{"formula": "V_O + 2H defect close to the orthorhombic HfO2(100)/amorphous SiO2 interface", "case": "located 0.7 Å inside the orthorhombic HfO2 layer from interface 1", "xc": "r²SCAN", "remark": "one site in one model; a lower state of another sort isn't counted; not checked against measurements", "binding energy (positive if bound) relative to 2 separate atoms of interstitial H 6.1 Å into the orthorhombic HfO2 (Fermi level at mid-gap of orthorhombic HfO2) [eV]": 1.69}